crystal & space group & case & method & remark & result \\
\hline
4H-silicon carbide & P6$_3$mc & interstitial B atom (B$_\text{i}$), 4H polytype, charge +2, spin 1/2, about C3v symmetry, nucleus: Si with 4 C at 1.87 to 1.94 Å, 2.46 Å from the atom with the most spin, mean of 3 alike & DD-PBE0 on HSE06 geometries & - & N↑ − N↓ in the atom's Voronoi cell 0.044 electrons \\
diamond cubic Si & Fd-3m & vacancy of Si next to a vacancy of Si, charge +1, spin 1/2, about C2h symmetry, nucleus: Si with 4 Si at 2.36 Å, 5.88 Å from the atom with the most spin, mean of 2 alike & PBEsol on HSE06 geometries & the ground state is unsure; not the lowest state that a search found & N↑ − N↓ in the atom's Voronoi cell 0.009 electrons \\
α-quartz silica & - & pair made of Ge on the Si site and P on the Si site (Ge$_\text{Si}$–P$_\text{Si}$), charge 0, spin 1/2, about C1 symmetry, nucleus: Si with 4 O at 1.60 to 1.62 Å, 3.15 Å from the atom with the most spin & HSE06 & this charge is never the stable one & N↑ − N↓ in the atom's Voronoi cell 0.005 electrons; s-projected spin magnetization within the atom's PAW sphere 0.002 electrons; atomic p spin population ρ$_p$ (PAW sphere) 0.002 electrons; d-orbital spin population in the atom's PAW sphere 0.001 electrons \\
baddeleyite-type hafnium oxide & - & interstitial Mo atom (Mo$_\text{i}$), charge +1, spin 1/2, about C1 symmetry, nucleus: Mo with 6 O at 2.10 to 2.23 Å and 3 Hf at 2.58 to 2.70 Å, part of the defect and with the most spin & HSE06 & - & N↑ − N↓ in the atom's Voronoi cell 0.782 electrons; s-projected spin magnetization within the atom's PAW sphere 0.009 electrons; d-orbital spin population in the atom's PAW sphere 0.656 electrons; atomic f spin population ρ$_f$ (PAW sphere) 0.001 electrons \\
β-silicon nitride & - & pair made of P on the Si site and a vacancy on the N sublattice (P$_\text{Si}$–V$_\text{N}$), charge +1, spin 1/2, on the N site with 3 Si at a mean 1.74 Å, about C1 symmetry, nucleus: P with 3 N at 1.68 Å, part of the defect and with the most spin & r2SCAN on HSE06 geometries & this charge is never the stable one & N↑ − N↓ in the atom's Voronoi cell 0.284 electrons \\